r2SCAN meta-GGA predicts that the (100) surface of In3(PO4)2 in I-43d (ending in 0.5 In (out of 3 In) over half a plane of O, P, 2 O, 2.5 In (out of 3 In) and 2 O) has a mean in-plane tensile surface stress of 1.1 N/m.

r2SCAN+rVV10 gives the (001) surface plane of La1 Se2 in P4/nmm, #129 (top layer Se, then La) a mean in-plane tensile surface stress of 2.1 N/m.

r2SCAN with HSE06 band edges predicts that a substitutional Sm impurity at the Au site in Au$_2$Se$_4$O$_{11}$ in C2/c, #15 (on the 4c site with fractional coordinates (0.25, 0.25, 0)) (remark: 4f levels left out) has a (+/0) defect level above the top of the valence band of 0.62 eV and a donor ionization energy (+/0) of 2.36 eV.

r2SCAN+U predicts that the (201) surface plane of Mg4 Ni1 O5 in C2/m, #12 (top layer half a plane of Ni, then O, from the bulk band edges) has an E_vac − E_CBM of 1.10 eV.

r2SCAN meta-GGA gives the (010) surface plane of Ni1 Si1 in Pmmn, #59 (top layer Ni1 Si1, then Ni1 Si1) a mean in-plane tensile surface stress of 1.2 N/m.

HSE06 hybrid DFT predicts that In on Sn's site next to N on O's site in rutile SnO2 in P42/mnm (remark: shallow levels aren't counted) has a lowest charge at which the defect is stable of -1 e.

r2SCAN meta-GGA gives the (001) surface plane of Mn1 Ta4 W1 in P4/mmm, #123 (top layer half a plane of Mn, then Ta) a work function φ of 3.99 eV.

r2SCAN+rVV10 gives a substitutionally disordered alloy of CdSe1−xTex (x = 0.9) in P63mc, #186 a formation energy per atom of -0.53 eV atom⁻¹.